[r²SCAN] cubic RbReO3 in #221 (remark: the magnetic order is undecided): largest atomic moment = 0.23 μB, magnetisation = 0.00 T, size of the spin polarisation at Fermi level = 0.0 %, lead of parallel spins over the best other order = -1 meV per magnetic atom
[r2SCAN+U] rhombohedral NiCoO2 in #166: largest atomic moment = 2.59 μB, magnetisation = 0.31 T, lead of parallel spins over the best other order = -86 meV per magnetic atom
[r²SCAN] monoclinic VS3 in #12: largest atomic moment = 0.76 μB, magnetisation = 0.08 T, size of the spin polarisation at Fermi level = 81 %, lead of parallel spins over the best other order = 5.8 meV per magnetic atom
[r2SCAN+rVV10] orthorhombic CsCr2NS2 in #25: largest atomic moment = 2.29 μB, magnetisation = 0.00 T, lead of parallel spins over the best other order = -101 meV per magnetic atom
[r2SCAN+D4] monoclinic NbSeBr in #12: largest atomic moment = 0.72 μB, magnetisation = 0.00 T, lead of parallel spins over the best other order = -65 meV per magnetic atom
[r²SCAN] orthorhombic SrOsO3 in #62: largest atomic moment = 0.98 μB, magnetisation = 0.38 T, size of the spin polarisation at Fermi level = 90 %, lead of parallel spins over the best other order = 15 meV per magnetic atom
[r2SCAN+U] rhombohedral Li2FeTcO6 in #146: largest atomic moment = 3.79 μB, magnetisation = 0.00 T, lead of parallel spins over the best other order = -33.1 meV per magnetic atom
[r²SCAN] tetragonal Cr2Ti2CN3 in #139: largest atomic moment = 2.19 μB, magnetisation = 0.00 T, size of the spin polarisation at Fermi level = 0.0 %, lead of parallel spins over the best other order = -28.1 meV per magnetic atom
[r²SCAN] orthorhombic lanthanum monosilicide (LaSi) in #63 (remark: the magnetic order is undecided): largest atomic moment = 0.07 μB, magnetisation = 0.03 T, size of the spin polarisation at Fermi level = 0.0 %, lead of parallel spins over the best other order = 1 meV per magnetic atom
[r²SCAN] YBeB in P63/mmc: largest atomic moment = 0.09 μB, magnetisation = 0.07 T, size of the spin polarisation at Fermi level = 34 %, lead of parallel spins over the best other order = 21 meV per magnetic atom
[r²SCAN] cubic TcFeOsGe in #216: largest atomic moment = 2.94 μB, magnetisation = 0.00 T, size of the spin polarisation at Fermi level = 0.0 %, lead of parallel spins over the best other order = -20 meV per magnetic atom
[r²SCAN] hexagonal Ca2Y3Ge3 in #193: largest atomic moment = 0.08 μB, magnetisation = 0.05 T, size of the spin polarisation at Fermi level = 38 %, lead of parallel spins over the best other order = 34 meV per magnetic atom